Simulation summary

DFT (PBEsol) run on CoNi3 in I4/mmm, no. 139, (100) face, slab thickness = 5.2 Å finished: E_surf = 2.7 J m-2
DFT (PBEsol) run on InAlPAs in R3m, no. 160, (11-20) face, slab thickness = 8.1 Å finished: VBM depth below vacuum = 5.3 eV